Computed values

crystal	symmetry	case	theory	result
ε-Lu2S3	-	-	r²SCAN	magnetic moment per atom 0.00 Bohr magnetons per atom
Fe2Co7Al2B8 (114) surface	I-4m2	-	r²SCAN	work function φ 5.05 eV
LiCuMn7Te12	P-3m1	-	r²SCAN	atomic volume 27.1 Å3/atom
Ag2MgGeTe4	I-4	temperature: 300	Boltzmann equation in r2SCAN+rVV10	directionally averaged lattice thermal conductivity κL at room temperature from the r2SCAN phonon BTE 0.88 W/(m K); smallest principal value of the lattice thermal conductivity tensor at room temperature from the Boltzmann transport equation with r²SCAN 0.85 W/(m K); ratio of κL in the most conductive direction to that in the least conductive at room temperature (Boltzmann transport, r²SCAN) 1.04; average phonon broadening relative to mode frequency at room temperature from the BTE with the r2SCAN functional 4.31 %; relative coherence contribution to the lattice thermal conductivity at room temperature (BTE, r2SCAN) 9.75 %
AgAsS	Pnma	-	HSE06	atomic volume 23.7 Å3/atom
ilmenite-type ZnTiO3	R-3	-	r2SCANh, of the electrons alone, at long wavelengths	optical birefringence 0.211; refractive index 2.225
AgSe	R-3m	(11-23) surface	r²SCAN	work function φ 5.06 eV
Lu2O2(O2)	Fmmm	-	HSE06	calculated band gap 4.49 eV
KTaO2	P63/mmc	-	r²SCAN	magnetic moment per atom 0.00 Bohr magnetons per atom
NaGaTe2	I4/mcm	-	DD-r2SCANH with spin-orbit coupling	Eg^dir − Eg (DD-r2SCANH) 0.27 eV
NF3 (011) surface	Pnma	-	r2SCAN+rVV10	surface energy γ 0.10 J/m²
K2Pb3ThF12 (11-22) surface	P-6	-	r²SCAN	surface energy γ 0.44 J/m²